With rev-vdW-DF2, we obtain for CO adsorbate on the clean (0001) surface of ruthenium (associative (non-dissociative) adsorption at 0.99 nm⁻²) a shortest C-Ru bond length between adsorbate and surface of 1.89 Å.